- cassiterite (SnO2), substitutional Co impurity at the Sn site, charge 0, spin 1/2, about D2h symmetry, nucleus: Sn with 6 O at 2.06 to 2.09 Å, 3.68 Å from the atom with the most spin, mean of 4 alike: r²SCAN on HSE06 geometries net spin on the atom (in its Voronoi cell) 0.000 electrons
- amorphous InGaZnO_x (In/Ga/Zn molar ratio 1/3/2), O atom (bonded to 2 Ga and 2 Zn; 2.67 Å from the defect) at interstitial H (charge -1; as H on metal; nearest metals In at 1.9 Å, Ga at 1.9 Å, Zn at 2.0 Å, Ga at 3.1 Å and Ga at 3.3 Å): DFT (r2SCAN) (remark: not checked against measurements; a learned potential made the glass; usually not the lowest form at this charge; without the cell's charged background, about 0.2 eV higher per unit of positive charge; with the core hole its sign may differ) initial-state O 1s binding-energy shift (relative to its element's mean in the defect-free film) 0.29 eV, initial-state O 1s binding-energy shift (relative to the same atom without the defect) -0.28 eV
- gaseous CoCp(py), name: (cyclopentadienyl)(pyridine)cobalt: G0W0@ωB97X-D3(BJ)//ωB97X-D3(BJ) (remark: not checked against measurements) binding energy of occupied level 13 (counted from the highest, with levels of like energy grouped) 11.7 eV, binding energy of occupied level 14 (counted from the highest, with levels of like energy grouped) 11.8 eV, binding energy of occupied level 15 (counted from the highest, with levels of like energy grouped) 12.0 eV, binding energy of occupied level 16 (counted from the highest, with levels of like energy grouped) 12.4 eV, binding energy of occupied level 17 (counted from the highest, with levels of like energy grouped) 12.6 eV, binding energy of occupied level 18 (counted from the highest, with levels of like energy grouped) 12.7 eV
- decomposition of adsorbed SiCl4 to adsorbed SiCl3 and adsorbed Cl on silicon-terminated NiSi2(111) with 13.0 preadsorbed silicon atoms per square nanometer, slab area 1.15 × 10⁻¹⁴ cm² per cell: RPBE//rev-vdW-DF2 (remark: the saddle is mainly another motion than the bond's breaking; the reactant is unbound in this method, so this means little) activation barrier from the adsorbed reactant 0.84 eV
- the reaction CH3C(C)(O)O* → CH3C(O)O* + C* on Ir(100): r²SCAN+rVV10//rev-vdW-DF2 (remark: the same calculation in rev-vdW-DF2 missed its lab check) activation barrier from the adsorbed reactant 0.37 eV
- vacant O site in amorphous In–Ti oxide (In:Ti = 5:1), mean across sites, EF at CBM, reservoir ½O2: DD-PBE0 (remark: a learned potential made the glass; not checked against measurements; single trapped electrons weren't searched, and may be lower in hybrids; some of its traps are shallow in r2SCAN, and may ionise in a larger cell) formation energy (charge 0) 3.41 eV
- TiC in Fm-3m, dissolved Cr, rich limits set by the pure elements or spontaneous vacancies, ignoring other compounds: RPBE on r²SCAN geometries (remark: not checked against measurements) equilibrium activation energy of diffusion as an interstitial, from its most stable site (Ti-rich) 6.18 eV, equilibrium activation energy of diffusion as an interstitial, from its most stable site (C-rich) 6.69 eV
- amorphous InGaZnO_x (In/Ga/Zn molar ratio 5/1/6), Zn atom (bonded to 4 O; 2.89 Å from the defect) at an O vacancy with one H 2.5 Å away (charge -1; as H on metal; the missing O was bonded to 3 In; the metals nearest to the vacant site are In at 1.9 Å, In at 2.2 Å, In at 2.4 Å, In at 2.5 Å and Ga at 3.6 Å): DFT (r2SCAN) (remark: such values missed their lab check; a learned potential made the glass; it may ionize in a larger cell; metals trap two of the electrons, and in HSE06 such forms are almost never as stable as charge +1; includes a lasting rearrangement of the glass) quadrupole coupling C_Q of ⁶⁷Zn -10.3 MHz, field-gradient asymmetry η 0.28